Calculated properties

gas-phase ligand exchange Sc(Me-amd)Cp2 + Si2H6 → ScHCp2 + CH3NC(CH3)N(CH3)SiH2SiH3, Me-amd: N,N'-dimethylacetamidinate / ωB97M-V//ωB97X-D3(BJ) (remark: not checked against measurements) / ΔH_rxn at 298 K 139.8 kJ/mol / ΔGr at 1 bar and 100 °C 134.7 kJ/mol / ΔGr at 1 bar and 200 °C 132.9 kJ/mol / ΔGr at 1 bar and 300 °C 131.2 kJ/mol / ΔGr at 1 bar and 400 °C 129.3 kJ/mol
gas-phase ligand exchange Ir(acac)(cod) + AlI3 → Ir(cod)I + Al(acac)I2, acac: acetylacetonate, cod: 1,5-cyclooctadiene / PBE0-D3(BJ)//ωB97X-D3(BJ) (remark: not checked against measurements) / ΔH_rxn at 298 K -96.2 kJ/mol
gas-phase exchange reaction between Si(CH3)3N(CH3)2 and GeH4 to form SiH(CH3)3 + GeH3N(CH3)2 / r²SCAN-D4//ωB97X-D3(BJ) (remark: not checked against measurements) / ΔH_rxn at 298 K 58.2 kJ/mol
the gas-phase protolysis Al(C2H5)2I + HI → Al(C2H5)I2 + C2H6 / PW6B95-D3(BJ)//ωB97X-D3(BJ) / ΔH_rxn at 298 K -157.1 kJ/mol
Ga(CH3)3 + CH3C(O)OH → Ga(CH3C(O)O)(CH3)2 + CH4 (protonolysis, gas phase) / r²SCAN-D4//ωB97X-D3(BJ) / ΔH_rxn at 298 K -167.1 kJ/mol
vapor-phase conversion of AlH2(C2H5) and SiH4 into AlH3 and SiH3CH2CH3 by exchange of ligands / CCSD(T)//ωB97X-D3(BJ) (remark: not checked against measurements) / ΔH_rxn at 298 K -3.4 kJ/mol
vapor-phase conversion of WHBr4 and BH3 into WH2Br3 and BH2Br by exchange of ligands / CCSD(T)//ωB97X-D3(BJ) (remark: not checked against measurements; strong spin-orbit coupling is left out) / ΔH_rxn at 298 K -9.9 kJ/mol
homogeneous gas-phase protolytic reaction between MoOCl4 and CH3CH2OH producing MoO(CH3CH2O)Cl3 and HCl / ωB97M-V//ωB97X-D3(BJ) (remark: this method missed its lab check on transition metals' reaction enthalpies) / ΔH_rxn at 298 K -44.6 kJ/mol / ΔGr at 1 bar and 100 °C -37.1 kJ/mol / ΔGr at 1 bar and 200 °C -34.8 kJ/mol / ΔGr at 1 bar and 300 °C -32.5 kJ/mol / ΔGr at 1 bar and 400 °C -30.2 kJ/mol
gas-phase abstraction Sc(Me-amd)Cp2 + H → Sc(CH3NC(CH3)NCH2)Cp2 + H2, Me-amd: N,N'-dimethylacetamidinate / ωB97M-V//ωB97X-D3(BJ) (remark: this method missed its lab check on transition metals' reaction enthalpies) / ΔH_rxn at 298 K -74.3 kJ/mol / ΔGr at 1 bar and 100 °C -77.9 kJ/mol / ΔGr at 1 bar and 200 °C -79.6 kJ/mol / ΔGr at 1 bar and 300 °C -81.6 kJ/mol / ΔGr at 1 bar and 400 °C -83.7 kJ/mol
the gas-phase protolysis ZrCl4 + CH3SH → Zr(CH3S)Cl3 + HCl / CCSD(T)//ωB97X-D3(BJ) (remark: the same calculation in ωB97M-V missed its lab check on transition metals' reaction enthalpies) / ΔH_rxn at 298 K 56.8 kJ/mol
the gas-phase oxidative addition IrCp + CH3OH → IrH(CH3O)Cp / PW6B95-D3(BJ)//ωB97X-D3(BJ) (remark: the same calculation in ωB97M-V missed its lab check on transition metals' reaction enthalpies; strong spin-orbit coupling is left out) / ΔH_rxn at 298 K -269.6 kJ/mol
gas-phase ligand exchange NbH3Cp2 + AlH3 → NbH4Cp + AlH2Cp / PBE0-D3(BJ)//ωB97X-D3(BJ) (remark: not checked against measurements) / ΔH_rxn at 298 K 222.9 kJ/mol
homogeneous gas-phase protolytic reaction between WF6 and HBr producing WBrF5 and HF / ωB97M-V//ωB97X-D3(BJ) (remark: this method missed its lab check on transition metals' reaction enthalpies) / ΔH_rxn at 298 K 51.2 kJ/mol / ΔGr at 1 bar and 100 °C 47.1 kJ/mol / ΔGr at 1 bar and 200 °C 46.1 kJ/mol / ΔGr at 1 bar and 300 °C 45.1 kJ/mol / ΔGr at 1 bar and 400 °C 44.0 kJ/mol
gas-phase ligand substitution of Ti(CH3)Cl3 with SiH3N(CH3)2, giving Ti(N(CH3)2)Cl3 and releasing SiH3CH3 / PW6B95-D3(BJ)//ωB97X-D3(BJ) (remark: not checked against measurements) / ΔH_rxn at 298 K -79.2 kJ/mol
the gas-phase ligand exchange PtCl2(CO)2 + In(CH3)3 → Pt(CH3)Cl(CO)2 + In(CH3)2Cl / PBE0-D3(BJ)//ωB97X-D3(BJ) (remark: not checked against measurements) / ΔH_rxn at 298 K -98.0 kJ/mol
the gas-phase ligand exchange Sn(CH3)Cl3 + Al(CH3)3 → Sn(CH3)2Cl2 + Al(CH3)2Cl / ωB97M-V//ωB97X-D3(BJ) (remark: not checked against measurements) / ΔH_rxn at 298 K -83.8 kJ/mol / ΔGr at 1 bar and 100 °C -87.3 kJ/mol / ΔGr at 1 bar and 200 °C -88.5 kJ/mol / ΔGr at 1 bar and 300 °C -89.6 kJ/mol / ΔGr at 1 bar and 400 °C -90.8 kJ/mol
ligand swap between Cu(iPr-amd) and AlI3 in the gas phase, giving CuI + Al(iPr-amd)I2, iPr-amd: N,N'-diisopropylacetamidinate / r²SCAN-D4//ωB97X-D3(BJ) (remark: not checked against measurements) / ΔH_rxn at 298 K -187.2 kJ/mol
homogeneous gas-phase protolytic reaction between HfH2F2 and H2 producing HfH3F and HF / PBE0-D3(BJ)//ωB97X-D3(BJ) (remark: the same calculation in ωB97M-V missed its lab check on transition metals' reaction enthalpies) / ΔH_rxn at 298 K 226.2 kJ/mol
gas-phase protolysis Rh(C2H4)2(acac) + N2H4 → Rh(NH2NH)(C2H4)2 + Hacac, Hacac: acetylacetone (enol), acac: acetylacetonate / PW6B95-D3(BJ)//ωB97X-D3(BJ) (remark: the same calculation in ωB97M-V missed its lab check on transition metals' reaction enthalpies) / ΔH_rxn at 298 K 90.4 kJ/mol
homogeneous gas-phase protolytic reaction between Ga(C2H5)3 and CH3CH2OH producing Ga(CH3CH2O)(C2H5)2 and C2H6 / PW6B95-D3(BJ)//ωB97X-D3(BJ) / ΔH_rxn at 298 K -97.8 kJ/mol
homogeneous gas-phase protolytic reaction between RhH(CO)4 and HBr producing RhBr(CO)4 and H2 / ωB97M-V//ωB97X-D3(BJ) (remark: this method missed its lab check on transition metals' reaction enthalpies) / ΔH_rxn at 298 K -17.4 kJ/mol / ΔGr at 1 bar and 100 °C -8.0 kJ/mol / ΔGr at 1 bar and 200 °C -5.5 kJ/mol / ΔGr at 1 bar and 300 °C -3.1 kJ/mol / ΔGr at 1 bar and 400 °C -0.8 kJ/mol
gas-phase oxidative addition of CH3CH2I to Rh(Me-amd)(CO)2, giving Rh(Me-amd)(C2H5)I(CO)2, Me-amd: N,N'-dimethylacetamidinate / r²SCAN-D4//ωB97X-D3(BJ) (remark: the same calculation in ωB97M-V missed its lab check on transition metals' reaction enthalpies; a species has a lower, rearranged form; the path may end in a higher isomer of the product) / ΔH_rxn at 298 K -62.5 kJ/mol
gas-phase abstraction Ru(C2H5)Cp(CO)2 + Br → Ru(CH3CH)Cp(CO)2 + HBr / PBE0-D3(BJ)//ωB97X-D3(BJ) (remark: the same calculation in ωB97M-V missed its lab check on transition metals' reaction enthalpies) / ΔH_rxn at 298 K 30.7 kJ/mol
homogeneous gas-phase protolytic reaction between WBr5 and H2O2 producing W(OOH)Br4 and HBr / r²SCAN-D4//ωB97X-D3(BJ) (remark: the same calculation in ωB97M-V missed its lab check on transition metals' reaction enthalpies; strong spin-orbit coupling is left out) / ΔH_rxn at 298 K -32.5 kJ/mol
vapor-phase conversion of ReCl5 and Al(CH3)3 into Re(CH3)Cl4 and Al(CH3)2Cl by exchange of ligands / PBE0-D3(BJ)//ωB97X-D3(BJ) (remark: not checked against measurements; strong spin-orbit coupling is left out) / ΔH_rxn at 298 K -111.5 kJ/mol
homogeneous gas-phase protolytic reaction between Nb(CH3)3Cl2 and HI producing Nb(CH3)2Cl2I and CH4 / CCSD(T)//ωB97X-D3(BJ) (remark: the same calculation in ωB97M-V missed its lab check on transition metals' reaction enthalpies) / ΔH_rxn at 298 K -148.0 kJ/mol
the gas-phase protolysis PtClI(CO)2 + HI → PtI2(CO)2 + HCl / CCSD(T)//ωB97X-D3(BJ) (remark: the same calculation in ωB97M-V missed its lab check on transition metals' reaction enthalpies) / ΔH_rxn at 298 K -53.3 kJ/mol
vapor-phase conversion of IrCl(CO)2 into IrH(CH3)Cl(CO)2 via CH4 oxidative addition / PW6B95-D3(BJ)//ωB97X-D3(BJ) (remark: the same calculation in ωB97M-V missed its lab check on transition metals' reaction enthalpies) / ΔH_rxn at 298 K 10.7 kJ/mol
gas-phase abstraction step Al(CH3CH(CH3)O)(CH3)2 + NH2 → Al(CH3CH(CH2)O)(CH3)2 + NH3 / r²SCAN-D4//ωB97X-D3(BJ) / ΔH_rxn at 298 K -21.6 kJ/mol
gas-phase oxidative addition IrCp(CO) + HBr → IrHCpBr(CO) / CCSD(T)//ωB97X-D3(BJ) (remark: the same calculation in ωB97M-V missed its lab check on transition metals' reaction enthalpies; strong spin-orbit coupling is left out) / ΔH_rxn at 298 K -273.6 kJ/mol
homogeneous gas-phase protolytic reaction between NbF4I and HI producing NbF3I2 and HF / CCSD(T)//ωB97X-D3(BJ) (remark: the same calculation in ωB97M-V missed its lab check on transition metals' reaction enthalpies) / ΔH_rxn at 298 K 28.7 kJ/mol
vapor-phase conversion of HfI4 and SiCl4 into HfClI3 and SiCl3I by exchange of ligands / PW6B95-D3(BJ)//ωB97X-D3(BJ) (remark: not checked against measurements) / ΔH_rxn at 298 K 5.3 kJ/mol